Simulation summary

compound	space group	method	Tc (μ* = 0.10) [K]	Tc (μ* = 0.16) [K]
ZnCu3Ca4	#25	r2SCAN	0.00	0.00